Computed values

| formula | space group | method | remark | result |
|---|---|---|---|---|
| SrAg4CTe | R3m | r2SCAN+D4 | doubtful: it includes the strain energy of another functional's geometry | E_form 0.23 eV/atom |
| ZrTaC2 | Pmm2 | PBEsol | - | V/N 11.8 Å3/atom |